First-principles data

compound	space group	system	functional	result
monoclinic Sc5SbSe5	C2/m	-	a learned potential, on slabs that it relaxed and DFT didn't	Wulff-averaged surface energy from slabs optimized by a machine learning interatomic potential without DFT relaxation 0.65 J m-2; percentage area of the dominant form in the equilibrium habit, from slabs optimised with a machine-learned interatomic potential and not DFT 36 %; flatness of the equilibrium crystal shape from slabs relaxed with a machine-learning potential rather than DFT 1.14; elongation of the Wulff polyhedron based on surface slabs relaxed by a machine-learned force field instead of DFT 1.03; ECS sphericity from MLFF-relaxed slabs without DFT relaxation 0.81
Ba5Bi3	P63/mcm	face: (0 0 1)	a learned potential, on slabs that it relaxed and DFT didn't	Wulff-averaged surface energy from slabs optimized by a machine learning interatomic potential without DFT relaxation 0.54 J m-2; percentage area of the dominant form in the equilibrium habit, from slabs optimised with a machine-learned interatomic potential and not DFT 24 %; flatness of the equilibrium crystal shape from slabs relaxed with a machine-learning potential rather than DFT 1.24; elongation of the Wulff polyhedron based on surface slabs relaxed by a machine-learned force field instead of DFT 1; ECS sphericity from MLFF-relaxed slabs without DFT relaxation 0.97; area fraction of {001} facets in the Wulff shape (MLIP-relaxed slabs, no DFT relaxation) 15 %
hexagonal Sr10V6O25	P-6	-	a learned potential, on slabs that it relaxed and DFT didn't	Wulff-averaged surface energy from slabs optimized by a machine learning interatomic potential without DFT relaxation 0.83 J m-2; percentage area of the dominant form in the equilibrium habit, from slabs optimised with a machine-learned interatomic potential and not DFT 42 %; flatness of the equilibrium crystal shape from slabs relaxed with a machine-learning potential rather than DFT 1; elongation of the Wulff polyhedron based on surface slabs relaxed by a machine-learned force field instead of DFT 1.02; ECS sphericity from MLFF-relaxed slabs without DFT relaxation 0.96
LiGe4Se	P-3m1	-	a learned potential, on slabs that it relaxed and DFT didn't	Wulff-averaged surface energy from slabs optimized by a machine learning interatomic potential without DFT relaxation 0.46 J m-2; percentage area of the dominant form in the equilibrium habit, from slabs optimised with a machine-learned interatomic potential and not DFT 67 %; flatness of the equilibrium crystal shape from slabs relaxed with a machine-learning potential rather than DFT 3.93; elongation of the Wulff polyhedron based on surface slabs relaxed by a machine-learned force field instead of DFT 1; ECS sphericity from MLFF-relaxed slabs without DFT relaxation 0.68
pyrite-type ZnSe2	-	-	a learned potential, on slabs that it relaxed and DFT didn't	Wulff-averaged surface energy from slabs optimized by a machine learning interatomic potential without DFT relaxation 0.42 J m-2; percentage area of the dominant form in the equilibrium habit, from slabs optimised with a machine-learned interatomic potential and not DFT 69 %; flatness of the equilibrium crystal shape from slabs relaxed with a machine-learning potential rather than DFT 1; elongation of the Wulff polyhedron based on surface slabs relaxed by a machine-learned force field instead of DFT 1; ECS sphericity from MLFF-relaxed slabs without DFT relaxation 0.88
orthorhombic Mn2SiN3	Cmc2_1	-	a learned potential, on slabs that it relaxed and DFT didn't	Wulff-averaged surface energy from slabs optimized by a machine learning interatomic potential without DFT relaxation 1.56 J m-2; percentage area of the dominant form in the equilibrium habit, from slabs optimised with a machine-learned interatomic potential and not DFT 33 %; flatness of the equilibrium crystal shape from slabs relaxed with a machine-learning potential rather than DFT 1.03; elongation of the Wulff polyhedron based on surface slabs relaxed by a machine-learned force field instead of DFT 1.12; ECS sphericity from MLFF-relaxed slabs without DFT relaxation 0.90
cubic MnV2O4	Fd-3m	-	a learned potential, on slabs that it relaxed and DFT didn't	Wulff-averaged surface energy from slabs optimized by a machine learning interatomic potential without DFT relaxation 1.70 J m-2; percentage area of the dominant form in the equilibrium habit, from slabs optimised with a machine-learned interatomic potential and not DFT 71 %; flatness of the equilibrium crystal shape from slabs relaxed with a machine-learning potential rather than DFT 1; elongation of the Wulff polyhedron based on surface slabs relaxed by a machine-learned force field instead of DFT 1; ECS sphericity from MLFF-relaxed slabs without DFT relaxation 0.96
rhombohedral Na8HfSi6O18	R-3m	-	a learned potential, on slabs that it relaxed and DFT didn't	Wulff-averaged surface energy from slabs optimized by a machine learning interatomic potential without DFT relaxation 1.43 J m-2; percentage area of the dominant form in the equilibrium habit, from slabs optimised with a machine-learned interatomic potential and not DFT 64 %; flatness of the equilibrium crystal shape from slabs relaxed with a machine-learning potential rather than DFT 1.31; elongation of the Wulff polyhedron based on surface slabs relaxed by a machine-learned force field instead of DFT 1; ECS sphericity from MLFF-relaxed slabs without DFT relaxation 0.93
monoclinic Bi6Nb5Se16	Cm	-	a learned potential, on slabs that it relaxed and DFT didn't	Wulff-averaged surface energy from slabs optimized by a machine learning interatomic potential without DFT relaxation 0.70 J m-2; percentage area of the dominant form in the equilibrium habit, from slabs optimised with a machine-learned interatomic potential and not DFT 30 %; flatness of the equilibrium crystal shape from slabs relaxed with a machine-learning potential rather than DFT 1.67; elongation of the Wulff polyhedron based on surface slabs relaxed by a machine-learned force field instead of DFT 1.06; ECS sphericity from MLFF-relaxed slabs without DFT relaxation 0.91
Cu2Sb-type MnAlGe	P4/nmm	-	a learned potential, on slabs that it relaxed and DFT didn't	Wulff-averaged surface energy from slabs optimized by a machine learning interatomic potential without DFT relaxation 1.50 J m-2; percentage area of the dominant form in the equilibrium habit, from slabs optimised with a machine-learned interatomic potential and not DFT 59 %; flatness of the equilibrium crystal shape from slabs relaxed with a machine-learning potential rather than DFT 1; elongation of the Wulff polyhedron based on surface slabs relaxed by a machine-learned force field instead of DFT 1.11; ECS sphericity from MLFF-relaxed slabs without DFT relaxation 0.94
orthorhombic MoZn	Amm2	-	a learned potential, on slabs that it relaxed and DFT didn't	Wulff-averaged surface energy from slabs optimized by a machine learning interatomic potential without DFT relaxation 1.77 J m-2; percentage area of the dominant form in the equilibrium habit, from slabs optimised with a machine-learned interatomic potential and not DFT 41 %; flatness of the equilibrium crystal shape from slabs relaxed with a machine-learning potential rather than DFT 1.8; elongation of the Wulff polyhedron based on surface slabs relaxed by a machine-learned force field instead of DFT 1.02; ECS sphericity from MLFF-relaxed slabs without DFT relaxation 0.88
monoclinic CrSb2O6	C2/c	-	a learned potential, on slabs that it relaxed and DFT didn't	Wulff-averaged surface energy from slabs optimized by a machine learning interatomic potential without DFT relaxation 1.29 J m-2; percentage area of the dominant form in the equilibrium habit, from slabs optimised with a machine-learned interatomic potential and not DFT 37 %; flatness of the equilibrium crystal shape from slabs relaxed with a machine-learning potential rather than DFT 1.4; elongation of the Wulff polyhedron based on surface slabs relaxed by a machine-learned force field instead of DFT 1.15; ECS sphericity from MLFF-relaxed slabs without DFT relaxation 0.89
tetragonal Zn5TeS6	P4_2/mmc	-	a learned potential, on slabs that it relaxed and DFT didn't	Wulff-averaged surface energy from slabs optimized by a machine learning interatomic potential without DFT relaxation 0.21 J m-2; percentage area of the dominant form in the equilibrium habit, from slabs optimised with a machine-learned interatomic potential and not DFT 76 %; flatness of the equilibrium crystal shape from slabs relaxed with a machine-learning potential rather than DFT 6.38; elongation of the Wulff polyhedron based on surface slabs relaxed by a machine-learned force field instead of DFT 1; ECS sphericity from MLFF-relaxed slabs without DFT relaxation 0.54
hexagonal La3Pd3Pb2	P6_3/mcm	face: (0 0 1)	a learned potential, on slabs that it relaxed and DFT didn't	Wulff-averaged surface energy from slabs optimized by a machine learning interatomic potential without DFT relaxation 0.96 J m-2; percentage area of the dominant form in the equilibrium habit, from slabs optimised with a machine-learned interatomic potential and not DFT 34 %; flatness of the equilibrium crystal shape from slabs relaxed with a machine-learning potential rather than DFT 1.09; elongation of the Wulff polyhedron based on surface slabs relaxed by a machine-learned force field instead of DFT 1; ECS sphericity from MLFF-relaxed slabs without DFT relaxation 0.96; area fraction of {001} facets in the Wulff shape (MLIP-relaxed slabs, no DFT relaxation) 4 %
orthorhombic CaTa8O18F6	Pmmm	-	a learned potential, on slabs that it relaxed and DFT didn't	Wulff-averaged surface energy from slabs optimized by a machine learning interatomic potential without DFT relaxation 0.76 J m-2; percentage area of the dominant form in the equilibrium habit, from slabs optimised with a machine-learned interatomic potential and not DFT 41 %; flatness of the equilibrium crystal shape from slabs relaxed with a machine-learning potential rather than DFT 1.09; elongation of the Wulff polyhedron based on surface slabs relaxed by a machine-learned force field instead of DFT 2.16; ECS sphericity from MLFF-relaxed slabs without DFT relaxation 0.78
cubic Sr3IrO6	Ia-3	-	a learned potential, on slabs that it relaxed and DFT didn't	Wulff-averaged surface energy from slabs optimized by a machine learning interatomic potential without DFT relaxation 0.51 J m-2; percentage area of the dominant form in the equilibrium habit, from slabs optimised with a machine-learned interatomic potential and not DFT 100 %; flatness of the equilibrium crystal shape from slabs relaxed with a machine-learning potential rather than DFT 1; elongation of the Wulff polyhedron based on surface slabs relaxed by a machine-learned force field instead of DFT 1; ECS sphericity from MLFF-relaxed slabs without DFT relaxation 0.85